Calculated properties

## Si40O40N18C10H14 model of amorphous SiOCN with 11 at.% hydrogen, reaction Si-O + H2S → Si-SH + H-O of one molecule with one Si-O bond, one representative bond, r = 1.66 Å, attacked atom Si (neighbors O ×2, N ×1, C ×1), leaving atom O (neighbors Si ×2, bond angle 120°)
transition-state theory on r²SCAN+rVV10 results
remark: not checked against measurements; the glass is a bond-switching model; rough, as the saddle's unstable mode wasn't resolved; the attacked bond doesn't fully break; no tunnelling or back reaction
log10 prefactor (s⁻¹, incl. ZPE term, 25 °C): 12.5
lg k at 400 °C (rate constant k in s⁻¹, reactant molecule already beside the bond): -6.2
reaction rate per bond at 400 °C in equilibrium with a gas reservoir at 1 bar (log10 of the value in s⁻¹): -15.0
log10 prefactor (s⁻¹, incl. ZPE term, 400 °C): 12.4
lg k at 900 °C (rate constant k in s⁻¹, reactant molecule already beside the bond): 1.7
reaction rate per bond at 900 °C in equilibrium with a gas reservoir at 1 bar (log10 of the value in s⁻¹): -6.6

## a-GaZnO (Ga:Zn = 1:2), O atom (bonded to 1 Ga and 3 Zn; 3.87 Å from the defect) at an O vacancy (charge 0; the missing O was bonded to 1 Ga and 3 Zn; nearest metals Ga at 1.4 Å, Zn at 1.6 Å, Zn at 2.2 Å, Zn at 2.3 Å and Zn at 3.2 Å)
LAK on r²SCAN geometries results
remark: such values missed their lab check; a learned potential made the glass
oxygen-17 quadrupolar coupling C_Q: 3.00 MHz

## amorphous form of Ga2O3, O atom (bonded to 3 Ga at 1.87 to 1.90 Å), melt-quench model no. 5, without defects
r²SCAN with semicore states results
remark: such values missed their lab check; a learned potential made the glass
oxygen-17 quadrupolar coupling C_Q: 6.19 MHz

## a-InGaO (In:Ga = 2:1), O atom (bonded to 2 In and 1 Ga; 4.00 Å from the defect) at interstitial H (charge -1; as H on metal; nearest metals In at 1.8 Å, In at 2.0 Å, Ga at 2.7 Å, In at 3.5 Å and In at 3.6 Å)
r2SCAN results
remark: such values missed their lab check; a learned potential made the glass; usually not the lowest form at this charge; includes a lasting rearrangement of the glass
oxygen-17 quadrupolar coupling C_Q: 5.63 MHz
EFG asymmetry parameter η: 0.33